## Pd4Ag3Ga in I4/mmm
r2SCAN results
real part of the dielectric constant at a wavelength of 633 nm: -7.3
imaginary relative permittivity (2nk) at 633 nm: 17

## Sr4P3 in I-43d
r2SCAN+rVV10 results
real part of the dielectric constant at a wavelength of 633 nm: 5.0
imaginary relative permittivity (2nk) at 633 nm: 0.26

## Mn2Fe2Co2GaAl in P-4m2, No. 115
r2SCAN results
real part of the dielectric constant at a wavelength of 633 nm: 2.7
imaginary relative permittivity (2nk) at 633 nm: 25

## YMg6Al in Amm2, No. 38
r2SCAN results
real part of the dielectric constant at a wavelength of 633 nm: -19
imaginary relative permittivity (2nk) at 633 nm: 18

## GdCu3Mn4O12 in Im-3
r2SCAN+U results
real part of the dielectric constant at a wavelength of 633 nm: 6.0
imaginary relative permittivity (2nk) at 633 nm: 3.7

## MnNi8 in I4/mmm, No. 139
r2SCAN results
real part of the dielectric constant at a wavelength of 633 nm: -6.0
imaginary relative permittivity (2nk) at 633 nm: 26

## Sc2NiIr3Si4 in P-4m2, No. 115
r2SCAN results
real part of the dielectric constant at a wavelength of 633 nm: -5.2
imaginary relative permittivity (2nk) at 633 nm: 13

## Zr3NbRh2 in P4/mmm
r2SCAN results
real part of the dielectric constant at a wavelength of 633 nm: -7.8
imaginary relative permittivity (2nk) at 633 nm: 21

## Sr2PtAs2 in C2/m
r2SCAN+rVV10 results
real part of the dielectric constant at a wavelength of 633 nm: 6.0
imaginary relative permittivity (2nk) at 633 nm: 10

## Hf2Pd9Te in P4/mmm, No. 123
r2SCAN results
real part of the dielectric constant at a wavelength of 633 nm: 15
imaginary relative permittivity (2nk) at 633 nm: 26

## Ag5In2 in Cccm, No. 66
r2SCAN results
real part of the dielectric constant at a wavelength of 633 nm: -17
imaginary relative permittivity (2nk) at 633 nm: 12

## Mg5Pt6Cu in Immm, No. 71
r2SCAN results
real part of the dielectric constant at a wavelength of 633 nm: -8.0
imaginary relative permittivity (2nk) at 633 nm: 19